Computed values

HSE06+D3 predicts that arsenic(III) selenide (As2Se3) (space group P-3m1, no. 164) has a lowest optical phonon at the zone centre (negative if imaginary) of 26.68 cm⁻¹. HSE06 gives hcp cobalt metal (remark: doubtful: it relaxed to a cell whose proportions differ from the given one's by over 8%) a lowest optical phonon at the zone centre (negative if imaginary) of 58.60 cm⁻¹.